1. gaseous Co(SiH3)(CO)4, name: tetracarbonyl(silyl)cobalt: ωB97X-D3(BJ) maximum bond angle θ(C-Co-Si) 180 degrees